Computed values

formula & symmetry & case & functional & remark & result \\
\hline
Sc4Rh2Ga intermetallic & R-3m, #166 & zinc-for-gallium substitution (Zn_Ga), substitution level 1/4 & HISS & - & average DOS within approximately ±0.4 eV of the Fermi level 0.396 states/eV per atom \\
titanium silicide (TiSi) & Cmmm, #65 & neutral missing silicon atom (V_Si), periodic cell with 32 atoms & hybrid DFT (HSE06) & - & average DOS within approximately ±0.4 eV of the Fermi level 0.457 states/eV per atom \\
MoIr2Co intermetallic & Cmcm, #63 & rhodium-for-cobalt substitution (Rh_Co), substitution level 1/8 & r2SCAN-L & - & average DOS within approximately ±0.4 eV of the Fermi level 0.853 states/eV per atom \\
Ti4C2PSe & P-6m2, #187 & silicon-for-carbon substitution (Si_C), substitution level 1/8 & DFT (r2SCAN) & - & average DOS within approximately ±0.4 eV of the Fermi level 0.418 states/eV per atom \\
TiZn6 intermetallic & R-3m, #166 & neutral missing zinc atom (V_Zn) (next to 1 Ti and 10 Zn), periodic cell with 28 atoms & DFT (r2SCAN) & - & average DOS within approximately ±0.4 eV of the Fermi level 0.406 states/eV per atom \\
cesium bismuth nitride (CsBiN) & C2/m, #12 & - & DFT (PBEsol) & - & average DOS within approximately ±0.4 eV of the Fermi level 0.575 states/eV per atom \\
MgLa2Zn3Ga4 & C222 & Si substituting for Ga (site 2 of 3), 1 in 12 & r2SCAN+SOC & - & average DOS within approximately ±0.4 eV of the Fermi level 0.303 states/eV per atom \\
Nb2CrFe3 & P63/mmc & Hf substituting for Nb, 1 in 12 & DFT (r2SCAN) & doubtful & average DOS within approximately ±0.4 eV of the Fermi level 0.954 states/eV per atom; spin polarization P close to the Fermi level 1.75 %; total spin moment per cell 33.42 μ_B; largest local spin magnetic moment μ_spin 2.505 μ_B \\
Si3C2Ge & Pmn21, #31 & neutral carbon interstitial (C_i), periodic cell with 24 atoms & DFT (PBEsol) & - & average DOS within approximately ±0.4 eV of the Fermi level 0.158 states/eV per atom \\
Ca2MgNi4Sb3 & P-4m2 & - & DFT (r2SCAN) & - & average DOS within approximately ±0.4 eV of the Fermi level 0.537 states/eV per atom \\
vanadium molybdenum gallium carbide (VMo3Ga2C2) & P3m1, #156 & neutral gallium on the vanadium site (Ga_V), periodic cell with 32 atoms & hybrid DFT (HSE06) & - & average DOS within approximately ±0.4 eV of the Fermi level 0.417 states/eV per atom \\
CrRu3 intermetallic & Imm2, #44 & - & DFT (r2SCAN) & - & average DOS within approximately ±0.4 eV of the Fermi level 0.941 states/eV per atom \\
CaLaPdCu intermetallic & Amm2, #38 & barium-for-lanthanum substitution (Ba_La), substitution level 1/6 & DFT (r2SCAN) & - & average DOS within approximately ±0.4 eV of the Fermi level 0.632 states/eV per atom \\
TiCo intermetallic & Cmcm, #63 & - & mBEEF & - & average DOS within approximately ±0.4 eV of the Fermi level 0.622 states/eV per atom \\
Sc3S4 & P-1 & Cl substituting for S (4-fold site), 1 in 16 & DFT-LDA & - & average DOS within approximately ±0.4 eV of the Fermi level 0.352 states/eV per atom \\
Mg3Au2In & Pmc21 & Sn substituting for In, 1 in 4 & HISS & - & average DOS within approximately ±0.4 eV of the Fermi level 0.225 states/eV per atom \\
ruthenium carbide (RuC2) & Pmmn, #59 & - & hybrid DFT (HSE06) & - & average DOS within approximately ±0.4 eV of the Fermi level 0.249 states/eV per atom; VRH shear modulus G 159.2 GPa; isotropic Young's modulus in the Voigt–Reuss–Hill (VRH) scheme 393.6 GPa; Hill-averaged Poisson ratio 0.236; speed of sound (longitudinal, polycrystalline) 7.606 km s⁻¹; polycrystalline transverse sound velocity 4.472 km s⁻¹ \\
WSi2C3 & P3m1, #156 & boron-for-carbon substitution (B_C) (next to 4 Si), substitution level 1/12 & AM05 & - & average DOS within approximately ±0.4 eV of the Fermi level 0.297 states/eV per atom \\
La2IrSn8 intermetallic & Cmmm, #65 & - & optB88-vdW & - & average DOS within approximately ±0.4 eV of the Fermi level 0.450 states/eV per atom \\
barium iridium copper oxide (Ba2IrCuO6) & Fm-3m, #225 & cobalt-for-copper substitution (Co_Cu), substitution level 1/4 & DFT (r2SCAN) & doubtful: the run may have ended in a false, metastable or unconverged electronic or spin state & average DOS within approximately ±0.4 eV of the Fermi level 0.344 states/eV per atom; spin polarization P close to the Fermi level -33.44 % \\
Hf2MoPt intermetallic & Fm-3m, #225 & zirconium-for-hafnium substitution (Zr_Hf), with 6.25% zirconium & DFT (PBEsol) & - & average DOS within approximately ±0.4 eV of the Fermi level 0.415 states/eV per atom \\
hafnium zirconium nitride (Hf4ZrN4) & I4/m, #87 & neutral missing nitrogen atom (V_N), periodic cell with 36 atoms & DFT (PBEsol) & - & average DOS within approximately ±0.4 eV of the Fermi level 0.383 states/eV per atom \\
Ti3PdAl2 intermetallic & Cmmm, #65 & gold-for-palladium substitution (Au_Pd), substitution level 1/6 & HISS & - & average DOS within approximately ±0.4 eV of the Fermi level 0.638 states/eV per atom \\
TiNb12Al3 intermetallic & Pmmm, #47 & - & hybrid DFT (HSE06) & - & average DOS within approximately ±0.4 eV of the Fermi level 0.890 states/eV per atom \\
Co3SiGe2 & P-3m1, #164 & - & MS2 & - & average DOS within approximately ±0.4 eV of the Fermi level 0.247 states/eV per atom; spin polarization P close to the Fermi level 18.35 %; largest local spin magnetic moment μ_spin 0.939 μ_B \\
Mo4AsP3 & Pm, #6 & - & DFT (r2SCAN) & - & average DOS within approximately ±0.4 eV of the Fermi level 0.557 states/eV per atom; VRH shear modulus G 111.3 GPa; isotropic Young's modulus in the Voigt–Reuss–Hill (VRH) scheme 280.3 GPa; mixing energy relative to MoAs and MoP in the Pnma structure 8.883 meV atom⁻¹; Hill-averaged Poisson ratio 0.259; speed of sound (longitudinal, polycrystalline) 6.692 km s⁻¹ \\
Ag2Ga3Al6 intermetallic & R-3m, #166 & cadmium-for-gallium substitution (Cd_Ga) (site 1 of 2), substitution level 1/12 & SG4 & - & average DOS within approximately ±0.4 eV of the Fermi level 0.351 states/eV per atom \\
scandium indium sulfide (Sc2InS4) & I41/amd, #141 & neutral missing sulfur atom (V_S), periodic cell with 28 atoms & DFT-LDA & - & average DOS within approximately ±0.4 eV of the Fermi level 0.307 states/eV per atom \\
Pd7SnGe2 & Fmmm & Ag substituting for Pd (11-fold site), 1 in 21 & DFT (r2SCAN) & - & average DOS within approximately ±0.4 eV of the Fermi level 0.337 states/eV per atom \\
TaSi2 & P3112 & Fe substituting for Si, 1 in 18 & DFT (r2SCAN) & - & average DOS within approximately ±0.4 eV of the Fermi level 0.292 states/eV per atom; spin polarization P close to the Fermi level -9.19 %; total spin moment per cell 3.164 μ_B; largest local spin magnetic moment μ_spin 2.905 μ_B \\
zirconium tantalum niobium nitride (Zr4TaNb3N8) & Amm2, #38 & neutral missing niobium atom (V_Nb) (site 1 of 3), periodic cell with 32 atoms & DFT (PBEsol) & - & average DOS within approximately ±0.4 eV of the Fermi level 0.372 states/eV per atom \\
MgSc2In intermetallic & Fm-3m, #225 & neutral missing magnesium atom (V_Mg), periodic cell with 32 atoms & r2SCAN+D3(BJ)-ATM & - & average DOS within approximately ±0.4 eV of the Fermi level 0.782 states/eV per atom \\